Within PBEsol, the (010) face of ordered Cs0.5K0.5C [Pnma] (thickness t = 11.7 Å) (remark: doubtful: the cell isn't fully relaxed) is found to have a γ_surf of 0.26 J m⁻².
The (100) surface of MnFeSn4 [I422] (12.9 Å film) was studied in r2SCAN (remark: doubtful: it includes the strain energy of another functional's geometry), where its γ_surf equals 0.86 J m⁻².